h-boron nitride, H-vacancy pair (H_i–Vac_N), at the measured lattice, charge +1, spin 1/2, about Cs symmetry, nucleus: B with 3 N at 1.43 to 1.47 Å, 2.43 Å from the atom with the most spin, mean of 2 alike by HSE06 hybrid DFT (remark: this charge is never the stable one; in a test radical the isotropic part was over 25% off the all-electron value) → isotropic ¹¹B hyperfine coupling constant 12.0 MHz, ¹¹B anisotropic hyperfine constant b (A∥ = a + 2b) 1.57 MHz
hexagonal lanthanum sesquioxide, W interstitial (W_i), in the most stable geometry along its diffusion pathway by DFT (PBEsol) (remark: not checked against measurements) → V_rel (q = +2, E_F = VBM) 8.5 Å³, relaxation volume at charge +2, Fermi level at the bottom of the conduction band 9.2 Å³
4H-carborundum, O-N pair (O_i–N_C), 4H polytype, charge 0, spin 1/2, on the quasi-cubic site of C, about Cs symmetry, nucleus: C with 4 Si at 1.88 to 1.90 Å, 3.57 Å from the atom with the most spin by DD-PBE0 on HSE06 geometries (remark: this charge is never the stable one) → ¹³C Fermi contact term a 21.9 MHz, ¹³C anisotropic hyperfine parameter b (A∥ = a + 2b) 0.14 MHz, net spin within the atom's Voronoi cell 0.004 electrons
amorphous InGaZnO4 (a-InGaZnO4), Ga atom (neighbours O at 1.85, 1.85, 1.87 and 1.87 Å; nearest metal Ga at 3.03 Å; 3.84 Å from the defect) at interstitial H (charge +1; as a hydroxyl; nearest metals Zn at 2.2 Å, Zn at 2.4 Å, In at 2.5 Å, Ga at 2.7 Å and Ga at 2.8 Å) by LAK ΔSCF on r²SCAN geometries (remark: not checked against measurements; a learned potential made the glass; without the cell's charged background, about 0.2 eV higher per unit of positive charge) → Ga 2p core-level binding energy shift relative to the Ga average in the defect-free film 0.31 eV